Calculated properties

With revPBE, we obtain for a (11-20) slab of hexagonal WP (tungsten monophosphide) (P-6m2) (11.2 Å slab) (remark: doubtful: it includes the strain energy of another functional's geometry) a surface energy of 2.25 J m⁻².